Computed values

SnTa3P6O24 (R3) / r2SCAN / average QTAIM atomic volume of Sn: 9.3 Å^3 / average QTAIM atomic volume of Ta: 9.4 Å^3 / average QTAIM atomic volume of P: 2.7 Å^3 / average QTAIM atomic volume of O: 16.4 Å^3
ScPtF7 (P2_1/c) / r2SCAN / average QTAIM atomic volume of Pt: 12.1 Å^3 / average QTAIM atomic volume of Sc: 8.1 Å^3 / average QTAIM atomic volume of F: 12.9 Å^3
MgCd3Te4 (I-42m) / r²SCAN+rVV10 / average QTAIM atomic volume of Mg: 7.6 Å^3 / average QTAIM atomic volume of Cd: 24.5 Å^3 / average QTAIM atomic volume of Te: 48.3 Å^3
CeK2Te3O12 (R-3m) / r2SCAN / average QTAIM atomic volume of K: 24.2 Å^3 / average QTAIM atomic volume of Ce: 15.8 Å^3 / average QTAIM atomic volume of Te: 8.4 Å^3 / average QTAIM atomic volume of O: 16.2 Å^3
In5Zn3 (Cmmm) / r2SCAN / average QTAIM atomic volume of Zn: 18.6 Å^3 / average QTAIM atomic volume of In: 23.9 Å^3
Ni4Pr3Ge4 (Immm) / r2SCAN / average QTAIM atomic volume of Pr: 20.4 Å^3 / average QTAIM atomic volume of Ni: 16.6 Å^3 / average QTAIM atomic volume of Ge: 19.9 Å^3
C16H15BrN2O (P-1) / r²SCAN+rVV10 / average QTAIM atomic volume of C: 10.0 Å^3 / average QTAIM atomic volume of H: 6.3 Å^3 / average QTAIM atomic volume of O: 17.9 Å^3 / average QTAIM atomic volume of N: 12.3 Å^3 / average QTAIM atomic volume of Br: 36.3 Å^3
Sr2Ni3RhGe4 (P-4m2) / r2SCAN / average QTAIM atomic volume of Sr: 17.0 Å^3 / average QTAIM atomic volume of Ni: 15.5 Å^3 / average QTAIM atomic volume of Rh: 20.0 Å^3 / average QTAIM atomic volume of Ge: 18.7 Å^3
Pt9RhSc2 (P4/mmm) / r2SCAN / average QTAIM atomic volume of Sc: 9.0 Å^3 / average QTAIM atomic volume of Rh: 13.7 Å^3 / average QTAIM atomic volume of Pt: 17.2 Å^3
PtPdMg4 (C2/m) / r2SCAN / average QTAIM atomic volume of Mg: 7.0 Å^3 / average QTAIM atomic volume of Pd: 37.5 Å^3 / average QTAIM atomic volume of Pt: 40.1 Å^3
Zr2MnNa5F15 (Cmcm) / r²SCAN+U / average QTAIM atomic volume of Na: 8.4 Å^3 / average QTAIM atomic volume of Mn: 10.1 Å^3 / average QTAIM atomic volume of Zr: 9.7 Å^3 / average QTAIM atomic volume of F: 15.2 Å^3
SnIrNb6 (Pm-3) / r2SCAN / average QTAIM atomic volume of Nb: 16.1 Å^3 / average QTAIM atomic volume of Ir: 24.0 Å^3 / average QTAIM atomic volume of Sn: 21.9 Å^3
In4Ag4Ca3 (Immm) / r2SCAN / average QTAIM atomic volume of Ca: 15.7 Å^3 / average QTAIM atomic volume of Ag: 28.7 Å^3 / average QTAIM atomic volume of In: 26.7 Å^3
Zn2RuSc2 (I4/mmm) / r2SCAN / average QTAIM atomic volume of Sc: 11.1 Å^3 / average QTAIM atomic volume of Ru: 24.8 Å^3 / average QTAIM atomic volume of Zn: 18.9 Å^3
Sc6MgSn (P4/mmm) / r2SCAN / average QTAIM atomic volume of Sc: 20.5 Å^3 / average QTAIM atomic volume of Mg: 24.6 Å^3 / average QTAIM atomic volume of Sn: 41.2 Å^3
RuUSb2 (P4/nmm) / r2SCAN / average QTAIM atomic volume of U: 21.3 Å^3 / average QTAIM atomic volume of Ru: 18.3 Å^3 / average QTAIM atomic volume of Sb: 26.0 Å^3